DFT results

Electrons as charge carriers in tetragonal BaS3 (barium trisulfide) (P-421m) was studied in r2SCAN with spin–orbit coupling, where its S at carrier concentration 1e+18 cm⁻³ and T = 300 K equals -517 μV K⁻¹, its S at carrier concentration 1e+19 cm⁻³ and T = 300 K equals -320 μV K⁻¹, its S at carrier concentration 1e+20 cm⁻³ and T = 300 K equals -141 μV K⁻¹ and its S at carrier concentration 1e+21 cm⁻³ and T = 300 K equals -54 μV K⁻¹.
Holes in GeF2 (P212121) was studied in HSE06 with spin–orbit coupling, where its S at carrier concentration 1e+18 cm⁻³ and T = 300 K equals 583 μV K⁻¹, its S at carrier concentration 1e+19 cm⁻³ and T = 300 K equals 386 μV K⁻¹, its S at carrier concentration 1e+20 cm⁻³ and T = 300 K equals 197 μV K⁻¹ and its S at carrier concentration 1e+21 cm⁻³ and T = 300 K equals 65 μV K⁻¹.
Within HSE06 with spin–orbit coupling, electrons as charge carriers in orthorhombic Cu2ZnSiS4 (copper zinc silicon sulfide) (Pmn21) is found to have a S at carrier concentration 1e+18 cm⁻³ and T = 300 K of -324 μV K⁻¹, a S at carrier concentration 1e+19 cm⁻³ and T = 300 K of -146 μV K⁻¹, a S at carrier concentration 1e+20 cm⁻³ and T = 300 K of -58 μV K⁻¹ and a S at carrier concentration 1e+21 cm⁻³ and T = 300 K of -44 μV K⁻¹.
Electrons in HfTi2Ni3PdAs4 (Pm) was studied in HSE06 with spin–orbit coupling, where its S at carrier concentration 1e+18 cm⁻³ and T = 300 K equals -13 μV K⁻¹, its S at carrier concentration 1e+19 cm⁻³ and T = 300 K equals -13 μV K⁻¹, its S at carrier concentration 1e+20 cm⁻³ and T = 300 K equals -17 μV K⁻¹ and its S at carrier concentration 1e+21 cm⁻³ and T = 300 K equals -34 μV K⁻¹.
Within HSE06 with spin–orbit coupling, holes in titanite-type CaGe2O5 (C2/c) is found to have a S at carrier concentration 1e+18 cm⁻³ and T = 300 K of 715 μV K⁻¹, a S at carrier concentration 1e+19 cm⁻³ and T = 300 K of 516 μV K⁻¹, a S at carrier concentration 1e+20 cm⁻³ and T = 300 K of 320 μV K⁻¹ and a S at carrier concentration 1e+21 cm⁻³ and T = 300 K of 136 μV K⁻¹.
Electrons as charge carriers in tetragonal ordered Cd0.5Zn0.5S (P-4m2) was studied in r2SCAN with spin–orbit coupling, where its S at carrier concentration 1e+18 cm⁻³ and T = 300 K equals -273 μV K⁻¹, its S at carrier concentration 1e+19 cm⁻³ and T = 300 K equals -107 μV K⁻¹ and its S at carrier concentration 1e+20 cm⁻³ and T = 300 K equals -28 μV K⁻¹.
Within r2SCAN with spin–orbit coupling, electrons as charge carriers in tetragonal CsAlN4H8 (P4/n) is found to have a S at carrier concentration 1e+18 cm⁻³ and T = 300 K of -379 μV K⁻¹, a S at carrier concentration 1e+19 cm⁻³ and T = 300 K of -191 μV K⁻¹ and a S at carrier concentration 1e+20 cm⁻³ and T = 300 K of -57 μV K⁻¹.
Within r2SCAN with spin–orbit coupling, holes in K2ZnTe2 (Ibam) is found to have a S at carrier concentration 1e+18 cm⁻³ and T = 300 K of 558 μV K⁻¹, a S at carrier concentration 1e+19 cm⁻³ and T = 300 K of 363 μV K⁻¹, a S at carrier concentration 1e+20 cm⁻³ and T = 300 K of 189 μV K⁻¹ and a S at carrier concentration 1e+21 cm⁻³ and T = 300 K of 64 μV K⁻¹.
Within r2SCAN with spin–orbit coupling, hole transport in triclinic In2ZnSe3S (P1) is found to have a S at carrier concentration 1e+18 cm⁻³ and T = 300 K of 469 μV K⁻¹, a S at carrier concentration 1e+19 cm⁻³ and T = 300 K of 282 μV K⁻¹, a S at carrier concentration 1e+20 cm⁻³ and T = 300 K of 147 μV K⁻¹ and a S at carrier concentration 1e+21 cm⁻³ and T = 300 K of 57 μV K⁻¹.
Within r2SCAN with spin–orbit coupling, holes in Ca6Si2O (Fm-3m) (remark: The undoped crystal's own electrons and holes change the coefficient by 10 μV/K or more up to 10¹⁹ per cm³ at 600 K and up to 10²⁰ at 900 K, and the second set's often at heavier doping and lower temperature too. Those values, of which some even have their sign reversed, hang on the gap, and on giving electrons and holes the same relaxation time. r2SCAN usually makes a gap too narrow. HSE06 gives these bands a gap of 0.73 eV) is found to have a S at carrier concentration 1e+18 cm⁻³ and T = 300 K of 743 μV K⁻¹, a S at carrier concentration 1e+19 cm⁻³ and T = 300 K of 546 μV K⁻¹, a S at carrier concentration 1e+20 cm⁻³ and T = 300 K of 348 μV K⁻¹ and a S at carrier concentration 1e+21 cm⁻³ and T = 300 K of 151 μV K⁻¹.
Within HSE06 with spin–orbit coupling, electrons as charge carriers in rhombohedral GaGeS (R-3m) is found to have a S at carrier concentration 1e+18 cm⁻³ and T = 300 K of -271 μV K⁻¹, a S at carrier concentration 1e+19 cm⁻³ and T = 300 K of -106 μV K⁻¹ and a S at carrier concentration 1e+20 cm⁻³ and T = 300 K of -32 μV K⁻¹.
Within r2SCAN with spin–orbit coupling, hole transport in LiNbO3-type ZnPbO3 (remark: The undoped crystal's own electrons and holes change the coefficient by 10 μV/K or more up to 10¹⁹ per cm³ at 300 K, up to 10²⁰ at 600 K and up to 10²¹ at 900 K, and the second set's often at heavier doping and lower temperature too. Those values, of which some even have their sign reversed, hang on the gap, and on giving electrons and holes the same relaxation time. r2SCAN usually makes a gap too narrow. HSE06 gives these bands a gap of 1.19 eV) is found to have a S at carrier concentration 1e+18 cm⁻³ and T = 300 K of 115 μV K⁻¹, a S at carrier concentration 1e+19 cm⁻³ and T = 300 K of 525 μV K⁻¹, a S at carrier concentration 1e+20 cm⁻³ and T = 300 K of 345 μV K⁻¹ and a S at carrier concentration 1e+21 cm⁻³ and T = 300 K of 167 μV K⁻¹.
Within HSE06 with spin–orbit coupling, holes in MgHg2CdTe4 (I-42m) is found to have a S at carrier concentration 1e+18 cm⁻³ and T = 300 K of 466 μV K⁻¹, a S at carrier concentration 1e+19 cm⁻³ and T = 300 K of 273 μV K⁻¹, a S at carrier concentration 1e+20 cm⁻³ and T = 300 K of 107 μV K⁻¹ and a S at carrier concentration 1e+21 cm⁻³ and T = 300 K of 31 μV K⁻¹.
Within r2SCAN with spin–orbit coupling, electrons as charge carriers in orthorhombic Sn3Ti2O10 (Cmm2) is found to have a S at carrier concentration 1e+18 cm⁻³ and T = 300 K of -542 μV K⁻¹, a S at carrier concentration 1e+19 cm⁻³ and T = 300 K of -345 μV K⁻¹, a S at carrier concentration 1e+20 cm⁻³ and T = 300 K of -159 μV K⁻¹ and a S at carrier concentration 1e+21 cm⁻³ and T = 300 K of -39 μV K⁻¹.
Electrons in SnH5C2PO3 (Cc) was studied in r2SCAN with spin–orbit coupling, where its S at carrier concentration 1e+18 cm⁻³ and T = 300 K equals -573 μV K⁻¹, its S at carrier concentration 1e+19 cm⁻³ and T = 300 K equals -375 μV K⁻¹, its S at carrier concentration 1e+20 cm⁻³ and T = 300 K equals -178 μV K⁻¹ and its S at carrier concentration 1e+21 cm⁻³ and T = 300 K equals -29 μV K⁻¹.
Electrons as charge carriers in monoclinic Zn2HgSe3 (Cc) was studied in HSE06 with spin–orbit coupling, where its S at carrier concentration 1e+18 cm⁻³ and T = 300 K equals -209 μV K⁻¹ and its S at carrier concentration 1e+19 cm⁻³ and T = 300 K equals -69 μV K⁻¹.